Calculated properties

At the r²SCAN+rVV10 level, the (100) surface of KAg2PSe4 (space group I-42m) (6.8 Å film) shows a surface energy of 0.29 J/m^2.
At the PBEsol level, the (100) surface of VIr5 (space group Cmmm) (3.8 Å film) shows a surface energy of 3.46 J/m^2.
According to PBEsol, Hf2Zr2N3 (space group #12) has a formation enthalpy of -1.69 eV/atom.
At the optB88-vdW level, a (111)-oriented RuRh3 surface (space group #221) (8.7 Å thick) (remark: doubtful: it includes the strain energy of another functional's geometry) shows a surface energy of 2.38 J/m^2.
At the HSE06 level, a (001)-oriented CaMgIn surface (space group #62) (8.7 Å thick) (remark: doubtful: it includes the strain energy of another functional's geometry) shows a surface energy of 0.82 J/m^2.
According to rVV10, AtBr3 (space group #36) has a B0 of 18 GPa.
According to LDA, MnNi5AlGa (space group #42) has a net spin moment of 0.49 μ_B/atom.
According to HLE16, the Ir_Sn defect in K2NiF4-type Ba2SnO4 (1 out of 5) has a cell spin magnetic moment of 1.002 Bohr magnetons and a maximum local spin moment of 0.603 Bohr magnetons.
According to HSE12s, the (110) surface of Sc5ZrIn4 (space group P4/mmm) (4.6 Å film) (remark: doubtful: it includes the strain energy of another functional's geometry) has a surface energy of 1.12 J/m^2.
According to r2SCAN, a (010)-oriented Zr3Zn4In2 surface (space group #12) (8.8 Å thick) has a nearest-neighbor distance averaged over all atoms of 2.698 Å, a distance between the top and bottom atomic planes of the slab of 7.266 Å and a minimum interatomic distance of 2.434 Å.
At the PBEsol level, Fe substituting for V (8-fold site) in V3Ru5 (space group Pbam) (1 in 12) shows a substitution energy E_sub of 1.13 eV.
At the r²SCAN+rVV10 level, the neutral Li_P defect in LiCoPO4 (space group #15) (simulation box of 42 atoms) shows a cell spin magnetic moment of 22 Bohr magnetons and a maximum local spin moment of 2.857 Bohr magnetons.
According to EAM (force field), AgAl6 (space group I4/mmm) has a V/N of 16.6 Å³/atom.
At the r2SCAN level, MgZn2Te3 (space group #20) shows a calculated direct band gap of 2.094 eV.
At the PBEsol level, Cu6TaVTe8 (space group #115) shows a shear modulus (VRH average) of 22.41 GPa, a VRH-averaged elastic modulus E of 55.67 GPa, an elastic constant C11 of 66.26 GPa and an elastic constant C12 of 21.12 GPa.
According to r2SCAN, MgPtAl5 (space group P4/mmm) has a density of states within about 0.4 eV of the Fermi energy of 0.310 states/eV per atom.
According to HSE06, a neutral O vacancy (3-fold site) in Zr3PbO8 (space group I-42m) (24-atom cell) has a calculated largest gap near EF of 2.287 eV and a calculated E_LUMO − E_HOMO of 2.287 eV.
According to r2SCAN, the Nb_Ta defect (site 1 of 3) in Ta2S3 (space group #182) (1 out of 24) has a density of states within about 0.4 eV of the Fermi energy of 0.447 states/eV per atom.
According to HSE06, a neutral C vacancy (site 2 of 2) in Si5C3 (space group I-42m) (40-atom cell, C-rich) (remark: doubtful: it includes the strain energy of another functional's geometry) has an E_form of -0.14 eV.
At the rev-vdW-DF2 level, the Sb_Pb defect in Pb2Bi2Se5 (space group #164) (1 out of 8) shows a calculated largest gap near EF of 0.268 eV and a calculated E_LUMO − E_HOMO of 0.000 eV.
According to PBEsol, a (010)-oriented OII-HfO2 surface (6.6 Å thick) has an E_vac − E_CBM of 3.14 eV. When HfO2 (phase not stated) is measured, the electron affinity is 2.5 eV.
According to PBEsol, MoFePtNi (space group #119) has a V/N of 12.8 Å³/atom.
At the r2SCAN level, LaCoZn (space group #157) shows a density of states within about 0.4 eV of the Fermi energy of 0.772 states/eV per atom.
According to LDA, Ba3Sr3Ir3Al2Ga (space group #8) (remark: doubtful: it includes the strain energy of another functional's geometry) has a formation enthalpy of -0.39 eV/atom.
At the HSE12s level, the (001) surface of Ti2V2C3 (space group C2/m) (14.8 Å film) (remark: doubtful: the cells may be in different spin or electronic states, so their differences needn't come from the stated change) shows a density of states within about 0.2 eV of the Fermi energy of 0.214 states/eV per atom.
At the r²SCAN+D3(BJ) level, Mo2V2S5Te3 (space group #8) shows an a-axis lattice constant of 26.47 Å, a b-axis length of 3.243 Å and a cell length c of 5.747 Å.
At the PET-OMat-S (machine-learned potential) level, ZnAl3 (space group #12) shows a shear modulus (VRH average) of 21.54 GPa, a VRH-averaged elastic modulus E of 58.89 GPa, a ν (Hill average) of 0.367, a speed of sound (longitudinal, polycrystalline) of 5.221 km/s, a polycrystalline shear wave velocity of 2.394 km/s and a θD from elastic constants of 317.7 K.
According to PBEsol, a neutral Mg vacancy (next to 2 Ag, 5 La, 4 Mg and 1 Pt) in Mg4La2PtAg (space group Amm2) (32-atom cell, from the pure elements) has an E_form of 1.54 eV.
According to v2-sregTM, the (110) surface of Rh3Ni (space group Pmmm) (6.5 Å film) has a net spin moment of 0.39 μ_B/atom.
According to r²SCAN+SOC, Zr substituting for Ta in TaRuPd2 (space group P4/mmm) (1 in 8) has a substitution energy E_sub of -0.78 eV.
At the PET-OMAD-S (machine-learned potential) level, Zr8OsRu (space group #2) shows a B0 of 104 GPa.
According to WC, I substituting for Te (site 2 of 2) in Zn5STe4 (space group Cm) (1 in 12) (remark: doubtful: it includes the strain energy of another functional's geometry) has a substitution energy E_sub of 0.91 eV.